DFT results

Compound & Space group & Method & Energy of mixing from Pt3TeS5 and Pd3TeS5 in the Cm structure [meV/atom] \\
\hline
PdPt2TeS5 & Cm & HSE06+D3(BJ) & -12.13 \\